Formula; Space group; System; Functional; Remark; Fermi-level DOS per atom [states/(eV atom)]
Ta2Si (ditantalum silicide); #140; self-supporting film (orientation (110), thickness 0.29 nm), slab of 3 atomic layers cleaved to leave Ta 0.75 Å above the underlying Si plane on each face; RPBE on rescaled r2SCAN geometries; "the relaxation wasn't fully converged; functionals differ widely on its moments; another spin state competes"; 1.19